Simulation summary

When tetragonal ZrO2 (101) with a CaGe2O5 (100) overlayer is calculated with r²SCAN+rVV10 with HSE06 band edges, the valence band offset (film relative to the substrate) is -1.01 eV and the conduction band offset (film relative to the substrate) is -2.03 eV.
When YPO4 (110) with a RbAgO (100) overlayer, fit 2 is calculated with r²SCAN+rVV10 with HSE06 band edges, the valence band offset (film relative to the substrate) is 2.60 eV and the conduction band offset (film relative to the substrate) is -2.39 eV.
We ran r²SCAN+rVV10 with HSE06 band edges on Bi2MoO6 (120) with an AlGa3N4 (010) [wurtzite (11-20)] overlayer and found that its valence band offset (film relative to the substrate) is 1.16 eV and its conduction band offset (film relative to the substrate) is 1.85 eV.
When P63mc BeO(10-10) on F-43m NbFeSb(100) is calculated with r²SCAN+rVV10 with HSE06 band edges, the valence band offset (film relative to the substrate) is -4.32 eV and the conduction band offset (film relative to the substrate) is 4.02 eV.